When ThOSe [P4/nmm] is calculated with r2SCAN, the field gradient Vzz (Th) is 12.0 ×10²¹ V/m², the field gradient's asymmetry (Th) is 0.00, the quadrupole coupling size (Th) is 901 MHz, the highest NQR line (Th) is 270 MHz, the field gradient Vzz (O) is 0.27 ×10²¹ V/m² and the field gradient's asymmetry (O) is 0.00. When MgW₄Ir₅ [P4/mmm] is calculated with r2SCAN, the field gradient Vzz (Mg) is 0.09 ×10²¹ V/m², the field gradient's asymmetry (Mg) is 0.00, the quadrupole coupling size (Mg) is 0.417 MHz and the highest NQR line (Mg) is 0.125 MHz. We ran r2SCAN on Sr₄InGe₃ [Pmm2] and found that its field gradient Vzz (In) is 4.38 ×10²¹ V/m², its field gradient's asymmetry (In) is 0.75, its quadrupole coupling size (In) is 81.7 MHz and its highest NQR line (In) is 13.0 MHz. When Ag₂AuSnS₄ [I4̄2m] is calculated with r2SCAN, the field gradient Vzz (Ag) is -2.83 ×10²¹ V/m², the field gradient's asymmetry (Ag) is 0.00, the field gradient Vzz (Sn) is 0.48 ×10²¹ V/m², the field gradient's asymmetry (Sn) is 0.00, the field gradient Vzz (S) is 9.99 ×10²¹ V/m² and the field gradient's asymmetry (S) is 0.61. When C₆H₅ClN₆ [Pc] is calculated with r²SCAN+rVV10, the field gradient Vzz (Cl) is 33.4 ×10²¹ V/m², the field gradient's asymmetry (Cl) is 0.18, the quadrupole coupling size (Cl) is 66.0 MHz and the highest NQR line (Cl) is 33.2 MHz. We ran r2SCAN on TaFe₅Al₄ [P4/mmm] and found that its field gradient Vzz (Ta) is -9.47 ×10²¹ V/m², its field gradient's asymmetry (Ta) is 0.48, its quadrupole coupling size (Ta) is 726 MHz and its highest NQR line (Ta) is 152 MHz. We ran r²SCAN+rVV10 on In₄Sb₃Se [I4̄2m] and found that its field gradient Vzz (In) is 8.81 ×10²¹ V/m², its field gradient's asymmetry (In) is 0.02, its quadrupole coupling size (In) is 165 MHz, its highest NQR line (In) is 27.4 MHz, its field gradient Vzz (Se) is -1.26 ×10²¹ V/m² and its field gradient's asymmetry (Se) is 0.00. When InNb₂F₁₁ [Ibam] is calculated with r2SCAN, the field gradient Vzz (In) is 1.74 ×10²¹ V/m², the field gradient's asymmetry (In) is 0.55, the quadrupole coupling size (In) is 32.5 MHz, the highest NQR line (In) is 5.28 MHz, the field gradient Vzz (Nb) is 17.5 ×10²¹ V/m² and the field gradient's asymmetry (Nb) is 0.72.